DFT results

formula  space group  theory  formation energy per atom [eV per atom]
Li3Ni4Ge2  P-3m1  DFT (r2SCAN)  -0.29
Mg<sub>8</sub>MnSc<sub>15</sub>O<sub>32</sub>  C2/m, No. 12  PBE0  -3.36